RuSi₂ (Fm3̄m), with the lattice vectors of CoSi₂ by PBEsol+SOC -> density of states within about 0.2 eV of the Fermi energy 0.578 states/eV per atom, Fermi velocity averaged over the Fermi surface 6.536 10⁵ m/s